When C<sub>7</sub>H<sub>6</sub>BrNO (space group P2<sub>1</sub>2<sub>1</sub>2<sub>1</sub>) is calculated with r2SCAN+rVV10, the energy above the ground-state hull is 398 meV/atom, the cohesive energy of the solid is 4.85 eV/atom and the theoretical density is 1.96 g/cm³.